Task: estimate the DFT-r2SCAN result for Ca3GeO5 (P-43m) ((001) plane strained biaxially by -1.5%, remaining dimensions unchanged).
Answer: calculated Eg (direct) 3.249 eV

Task: estimate the HSE12 result for Cu4In3Bi (C2/m) (remark: doubtful: it includes the strain energy of another functional's geometry).
Answer: ΔE vs. Pmm2 order 4.332 meV atom⁻¹